Calculated properties

crystal & space group & case & functional & relative change in the (0001) interplanar spacing [%] \\
\hline
V2InC (vanadium indium carbide) & P63/mmc & (0001) in-plane biaxial strain of +1.5% & r2SCAN meta-GGA & -1.207 \\
AgAlPt3O8 (silver aluminum platinum oxide) & R3m & (0001) in-plane biaxial strain of -1% & DFT (PBEsol) & 1.116 \\
ZnSnO3 (zinc tin oxide) & R32 & (0001) in-plane biaxial strain of -1.2% & DFT (PBE) & 0.991 \\
Ti3C2Si & P63/mmc & -3% biaxial strain in the (0001) plane & DFT (PBE) & 1.709 \\